Crystal	Symmetry	Case	Method	Remark	Result
rock-salt ScS	-	Cr(Sc), 1 out of 16	DFT (r2SCAN)	doubtful: two programs disagree under PBEsol	density of electronic states g(E) within roughly 0.4 eV on either side of the Fermi level 0.523 states/eV per atom; net μ_spin per cell 4.201 Bohr magnetons; largest local spin magnetic moment μ_spin 4.071 Bohr magnetons
Ta5W3	P4/mmm	-	DFT (r2SCAN)	-	density of electronic states g(E) within roughly 0.4 eV on either side of the Fermi level 0.878 states/eV per atom
luzonite (Cu₃AsS₄)	-	Zn(As), 1 out of 5	SOGGA	-	density of electronic states g(E) within roughly 0.4 eV on either side of the Fermi level 0.402 states/eV per atom
B1 TaC	-	Sc(Ta), 1 out of 27	DFT (PBEsol)	-	density of electronic states g(E) within roughly 0.4 eV on either side of the Fermi level 0.299 states/eV per atom
Y₂Ta₃NbGe₄	C222, No. 21	-	DFT (PBEsol)	doubtful: it relaxed to a cell whose proportions differ from the given one's by over 8%	density of electronic states g(E) within roughly 0.4 eV on either side of the Fermi level 0.321 states/eV per atom; mixing enthalpy with respect to I4/mmm YTa₂Ge₂ and I4/mmm YNb₂Ge₂ -0.087 meV atom⁻¹
NbNiTe₅	P2₁/m, No. 11	Zn(Ni), 1 out of 4	optPBE-vdW	-	density of electronic states g(E) within roughly 0.4 eV on either side of the Fermi level 0.363 states/eV per atom
Sc₄BiTe₃	Cmmm, No. 65	-	hybrid DFT (HSE06)	-	density of electronic states g(E) within roughly 0.4 eV on either side of the Fermi level 0.535 states/eV per atom; Voigt–Reuss–Hill shear modulus 33.85 GPa; E_VRH 87.21 GPa; Hill-averaged Poisson ratio 0.288; longitudinal acoustic velocity (polycrystalline average) 4.256 km/s; aggregate shear-wave velocity V_S 2.322 km/s
TaV₂W₃	P4/mmm, No. 123	Mo(W) (next to 8 V and 6 W), 1 out of 12	HISS	-	density of electronic states g(E) within roughly 0.4 eV on either side of the Fermi level 0.693 states/eV per atom
Hf2Ta3Sb4	Cm	-	hybrid DFT (HSE06)	-	density of electronic states g(E) within roughly 0.4 eV on either side of the Fermi level 0.451 states/eV per atom
IrPt₂Al₃	I4/mmm, No. 139	V(Al)⁰ (next to 4 Al, 4 Ir and 4 Pt), 24-atom supercell	optB88-vdW	doubtful	density of electronic states g(E) within roughly 0.4 eV on either side of the Fermi level 0.229 states/eV per atom
tetragonal Pt₂Si	-	Rh(Pt), 1 out of 16	SOGGA11	doubtful: the cell's symmetry or starting geometry may have kept it from a lower structure	density of electronic states g(E) within roughly 0.4 eV on either side of the Fermi level 0.400 states/eV per atom
RhAl₂	P-62m, No. 189	Pd(Rh) (site 1 of 2), 16.7% Pd doping	hybrid DFT (HSE06)	-	density of electronic states g(E) within roughly 0.4 eV on either side of the Fermi level 0.223 states/eV per atom
UCo₂Ge₂	I4/mmm, No. 139	Cu(Co), 1 out of 10	DFT (r2SCAN)	doubtful	density of electronic states g(E) within roughly 0.4 eV on either side of the Fermi level 0.684 states/eV per atom; spin polarization P close to the Fermi level 29.02 %; net μ_spin per cell 1.644 Bohr magnetons; largest local spin magnetic moment μ_spin 2.214 Bohr magnetons
Y₃NiZn₂Al₃	P-62m, No. 189	V(Y)⁰, 27-atom supercell	hybrid DFT (HSE06)	-	density of electronic states g(E) within roughly 0.4 eV on either side of the Fermi level 0.501 states/eV per atom
TiMo₃S₇Se	Pm, No. 6	-	vdW-DF-cx	-	density of electronic states g(E) within roughly 0.4 eV on either side of the Fermi level 0.325 states/eV per atom
trigonal BaSi2	P-3m1	Ta substituting for Ba, 1 in 9	hybrid DFT (HSE06)	-	density of electronic states g(E) within roughly 0.4 eV on either side of the Fermi level 0.308 states/eV per atom
ordered Ta₁.₇₅Nb₀.₂₅C	Pm, No. 6	-	LAK	-	density of electronic states g(E) within roughly 0.4 eV on either side of the Fermi level 0.216 states/eV per atom
Ba₄La₃YTe₈	R-3m, No. 166	Ca(Ba) (site 1 of 2), 1 out of 8	mBEEF	-	density of electronic states g(E) within roughly 0.4 eV on either side of the Fermi level 0.618 states/eV per atom
Hf₄PtSe₆Te₄	P3m1, No. 156	P(Te) (site 4 of 4), 25% P doping	r2SCAN+rVV10	-	density of electronic states g(E) within roughly 0.4 eV on either side of the Fermi level 0.253 states/eV per atom
LaPtNiAl	R3m, No. 160	Ga(Al), 1 out of 8	vdW-DF2	-	density of electronic states g(E) within roughly 0.4 eV on either side of the Fermi level 0.595 states/eV per atom
Ag₂SnBiTe₄	P2/m, No. 10	-	OFR2	-	density of electronic states g(E) within roughly 0.4 eV on either side of the Fermi level 0.318 states/eV per atom
La₂Cu₆P₃	P31m, No. 157	-	DFT (LDA)	-	density of electronic states g(E) within roughly 0.4 eV on either side of the Fermi level 0.396 states/eV per atom
YB4	P4/mbm	V substituting for Y, 1 in 8	hybrid DFT (HSE06)	-	density of electronic states g(E) within roughly 0.4 eV on either side of the Fermi level 0.115 states/eV per atom; spin polarization P close to the Fermi level 14.56 %; net μ_spin per cell 2.001 Bohr magnetons; largest local spin magnetic moment μ_spin 2.364 Bohr magnetons
K₂InTiCl₆	R-3, No. 148	-	DFT (LDA)	-	density of electronic states g(E) within roughly 0.4 eV on either side of the Fermi level 0.429 states/eV per atom; spin polarization P close to the Fermi level 89.31 %; largest local spin magnetic moment μ_spin 0.835 Bohr magnetons
D022 NbAl₃	I4/mmm, No. 139	Co(Al) (site 2 of 2), 1 out of 27	r2SCAN+rVV10	-	density of electronic states g(E) within roughly 0.4 eV on either side of the Fermi level 0.260 states/eV per atom; spin polarization P close to the Fermi level -8.23 %; largest local spin magnetic moment μ_spin 1.762 Bohr magnetons
La₂Au₄CuGa₃	P-4m2, No. 115	Pd(Au) (site 3 of 3), 25% Pd doping	HISS	-	density of electronic states g(E) within roughly 0.4 eV on either side of the Fermi level 0.441 states/eV per atom
ordered IrGa₀.₂Al₀.₈	P4/mmm, No. 123	Ga(Al)⁰ (site 2 of 2), 40-atom supercell	DFT (r2SCAN)	-	density of electronic states g(E) within roughly 0.4 eV on either side of the Fermi level 0.362 states/eV per atom
Pt₄Ni₄Ge₅Si₃	Cm, No. 8	V(Ge)⁰ (site 3 of 4), 32-atom supercell	DFT (PBEsol)	-	density of electronic states g(E) within roughly 0.4 eV on either side of the Fermi level 0.329 states/eV per atom
MgPt₂Ga	I4/mmm, No. 139	Cd(Mg), 1 out of 8	hybrid DFT (HSE06)	-	density of electronic states g(E) within roughly 0.4 eV on either side of the Fermi level 0.199 states/eV per atom
Sr₂Pt₄CuAl₃	P-4m2, No. 115	-	r2SCAN+rVV10	-	density of electronic states g(E) within roughly 0.4 eV on either side of the Fermi level 0.426 states/eV per atom
Hf₄TaNb₃N₈	Pm, No. 6	Ta(Nb)⁰ (site 3 of 3), 32-atom supercell	hybrid DFT (HSE06)	-	density of electronic states g(E) within roughly 0.4 eV on either side of the Fermi level 0.182 states/eV per atom
SrAlSi2	P-3m1	Sn substituting for Al, 25% Sn	MN15-L	-	density of electronic states g(E) within roughly 0.4 eV on either side of the Fermi level 0.249 states/eV per atom